SevenNet-0 (machine-learned potential) gives ordered Rb0.25K0.75I (space group Cmmm, orthorhombic) a bulk modulus of 11 GPa.

hybrid DFT (HSE06) gives Pd2Cu3In2 (space group C2/m, monoclinic) a bulk modulus of 117 GPa.

DFT (r2SCAN) gives Sc3Ni2Ag (space group P4/mmm, tetragonal) (in the unit cell of Sc3Pd2Ag) a bulk modulus of 70 GPa.

PET-OMAD-S (machine-learned potential) predicts that ScHf2NbC4 (space group P2/m) has a bulk modulus of 229 GPa.

PET-OMAD-S (machine-learned potential) predicts that AuBiAs (space group P213, cubic) has a bulk modulus of 83 GPa.

MACE-MPA-0 (machine-learned potential) gives La2Ni2O5 (space group Pbam, orthorhombic) a bulk modulus of 124 GPa.

PET-OMat-S (machine-learned potential) predicts that Hf3TaSiGe (space group Aem2) has a bulk modulus of 148 GPa.

DFT-PBEsol gives LiSr2CuO4 (space group P4/mmm, tetragonal) a bulk modulus of 102 GPa.

DFT (r2SCAN) gives Rh5CuAl6 (space group Cmmm, orthorhombic) a bulk modulus of 199 GPa.

MACE-MPA-0 (machine-learned potential) predicts that MoRh2Co (space group Cmcm, orthorhombic) has a bulk modulus of 277 GPa.

PET-MAD-S 1.6 (machine-learned potential) gives MoInO2 (space group R-3m, rhombohedral) a bulk modulus of 146 GPa.

PET-MAD-S 1.6 (machine-learned potential) gives PbNbS3 (space group Pm-3m) a bulk modulus of 96 GPa.

DFT-PBEsol predicts that Hf2VB6 (space group P6/mmm, hexagonal) has a bulk modulus of 268 GPa.

MACE-MPA-0 (machine-learned potential) gives NaSb3O4Br2 (space group Amm2, orthorhombic) a bulk modulus of 39 GPa.

EAM (force field) predicts that Ti3WCu3 (space group R3m, rhombohedral) has a bulk modulus of 113 GPa.

DFT (r2SCAN) gives SrY2S4 (space group P2/m, monoclinic) a bulk modulus of 51 GPa.

DFT-PBEsol predicts that WRu5Al4 (space group P4/mmm, tetragonal) has a bulk modulus of 235 GPa.

SevenNet-0+D3(BJ) (machine-learned potential) predicts that ordered GaTe0.25Se0.75 (space group Cm, monoclinic) has a bulk modulus of 30 GPa.

PET-MAD-S 1.6+D3(BJ) (machine-learned potential) predicts that Cd2SeTe (space group P3m1) has a bulk modulus of 43 GPa.

MACE-MPA-0 (machine-learned potential) gives MgAgInSe2S (space group P1, triclinic) (P1-type order, 56% pairs of dissimilar atoms) a bulk modulus of 44 GPa.

PET-OMAD-S (machine-learned potential) predicts that Cu2CdSnSe4 (copper cadmium tin selenide) (space group Aem2, orthorhombic) has a bulk modulus of 57 GPa.

DFT-PBEsol gives CaPd3Si2 (space group P6/mmm) a bulk modulus of 134 GPa.

PET-OMat-S (machine-learned potential) predicts that RbCu2Zn2As3 (space group P-4m2, tetragonal) has a bulk modulus of 37 GPa.

SevenNet-l3i5 (machine-learned potential) predicts that Mg2Hg2S3Te (space group Pmmm, orthorhombic) has a bulk modulus of 62 GPa.

DFT-PBEsol predicts that CaLiSeF (space group P4/nmm, tetragonal) has a bulk modulus of 55 GPa.

PET-OMat-S (machine-learned potential) gives Rh8Ga (space group I4/mmm, tetragonal) a bulk modulus of 225 GPa.

DFT-PBEsol gives HfZrNiCo (space group F-43m) (on the lattice of HfZrRuCo) a bulk modulus of 126 GPa.

DFT-PBEsol predicts that Ta2ZnC (space group R-3m, rhombohedral) (in the unit cell of Mo2ZnC) has a bulk modulus of 270 GPa.

DFT (LDA) gives Ca3Ga (space group P4/mmm) a bulk modulus of 28 GPa.

SevenNet-0 (machine-learned potential) gives ordered In0.5Al0.5Se (space group R-3m, rhombohedral) a bulk modulus of 41 GPa.

DFT-PBEsol predicts that NaBiSTe (space group R3m, rhombohedral) has a bulk modulus of 35 GPa.

PET-OMat-S (machine-learned potential) predicts that MnNi6Mg (space group P-6m2) has a bulk modulus of 146 GPa.